Calculated properties

According to r2SCAN+rVV10, Fm-3m HfN(100) on P63/mmc BaNiO3(10-10) (remark: this method failed a lab check: work of separation) has a work of separation of 2.87 J/m².